First-principles data

TlSmW$_{2}$O$_{8}$ (space group C2/c) / r2SCAN / rms displacement u$_{rms}$ of W along [100] at T = 298 K 0.068 Å / u$_{rms}$(W) along b at 298 K 0.065 Å / u$_{rms}$,∥c(W, 298 K) 0.067 Å / rms displacement u$_{rms}$ of O along [100] at T = 298 K 0.093 Å / u$_{rms}$(O) along b at 298 K 0.090 Å / u$_{rms}$,∥c(O, 298 K) 0.091 Å
K$_{4}$MnMo$_{4}$O$_{15}$ (space group P$\bar{3}$) / r2SCAN+U / u$_{rms}$,∥c(K, 298 K) 0.166 Å / root mean square atomic displacement (K, ⊥ c, 298 K) 0.135 Å / u$_{rms}$,∥c(Mn, 298 K) 0.102 Å / root mean square atomic displacement (Mn, ⊥ c, 298 K) 0.098 Å / u$_{rms}$,∥c(Mo, 298 K) 0.098 Å / root mean square atomic displacement (Mo, ⊥ c, 298 K) 0.094 Å
Be$_{2}$GeSiAs$_{4}$ (space group I$\bar{4}$) / r2SCAN / u$_{rms}$,∥c(As, 298 K) 0.078 Å / root mean square atomic displacement (As, ⊥ c, 298 K) 0.077 Å
α-Hg$_{2}$MoO$_{4}$ (space group C2/c) / r2SCAN+rVV10 / rms displacement u$_{rms}$ of O along [100] at T = 298 K 0.125 Å / u$_{rms}$(O) along b at 298 K 0.116 Å / u$_{rms}$,∥c(O, 298 K) 0.128 Å
SrNb$_{8}$O$_{14}$ (space group Pbam) / r2SCAN / rms displacement u$_{rms}$ of O along [100] at T = 298 K 0.074 Å / u$_{rms}$(O) along b at 298 K 0.071 Å / u$_{rms}$,∥c(O, 298 K) 0.076 Å
In2Si2O7 (space group C2/m) / r2SCAN / rms displacement u$_{rms}$ of In along [100] at T = 298 K 0.064 Å / u$_{rms}$(In) along b at 298 K 0.062 Å / u$_{rms}$,∥c(In, 298 K) 0.072 Å / rms displacement u$_{rms}$ of Si along [100] at T = 298 K 0.060 Å / u$_{rms}$(Si) along b at 298 K 0.066 Å / u$_{rms}$,∥c(Si, 298 K) 0.058 Å
GaSiAsSe (space group P3m1) / r2SCAN+rVV10 / u$_{rms}$,∥c(Ga, 298 K) 0.121 Å / root mean square atomic displacement (Ga, ⊥ c, 298 K) 0.100 Å / u$_{rms}$,∥c(Si, 298 K) 0.119 Å / root mean square atomic displacement (Si, ⊥ c, 298 K) 0.091 Å / u$_{rms}$,∥c(As, 298 K) 0.118 Å / root mean square atomic displacement (As, ⊥ c, 298 K) 0.091 Å
NdSBr (space group P21/c) / r2SCAN+rVV10 / rms displacement u$_{rms}$ of Br along [100] at T = 298 K 0.121 Å / u$_{rms}$(Br) along b at 298 K 0.128 Å / u$_{rms}$,∥c(Br, 298 K) 0.149 Å
Tutton's salt Cs$_{2}$Mn(SO$_{4}$)$_{2}$·6H$_{2}$O / r2SCAN+U / rms displacement u$_{rms}$ of H along [100] at T = 298 K 0.194 Å / u$_{rms}$(H) along b at 298 K 0.200 Å / u$_{rms}$,∥c(H, 298 K) 0.191 Å / rms displacement u$_{rms}$ of S along [100] at T = 298 K 0.141 Å / u$_{rms}$(S) along b at 298 K 0.138 Å / u$_{rms}$,∥c(S, 298 K) 0.130 Å
Dy$_{3}$GaO$_{6}$ (space group Cmc2$_{1}$) / r2SCAN / rms displacement u$_{rms}$ of O along [100] at T = 298 K 0.078 Å / u$_{rms}$(O) along b at 298 K 0.075 Å / u$_{rms}$,∥c(O, 298 K) 0.073 Å
CuMg(SeO$_{4}$)$_{2}$ (space group P2$_{1}$/c) / r2SCAN / rms displacement u$_{rms}$ of Se along [100] at T = 298 K 0.077 Å / u$_{rms}$(Se) along b at 298 K 0.070 Å / u$_{rms}$,∥c(Se, 298 K) 0.074 Å / rms displacement u$_{rms}$ of O along [100] at T = 298 K 0.106 Å / u$_{rms}$(O) along b at 298 K 0.104 Å / u$_{rms}$,∥c(O, 298 K) 0.097 Å
La$_{3}$AlS$_{6}$ (space group Cmc2$_{1}$) / r2SCAN+rVV10 / rms displacement u$_{rms}$ of La along [100] at T = 298 K 0.091 Å / u$_{rms}$(La) along b at 298 K 0.094 Å / u$_{rms}$,∥c(La, 298 K) 0.091 Å / rms displacement u$_{rms}$ of Al along [100] at T = 298 K 0.101 Å / u$_{rms}$(Al) along b at 298 K 0.092 Å / u$_{rms}$,∥c(Al, 298 K) 0.087 Å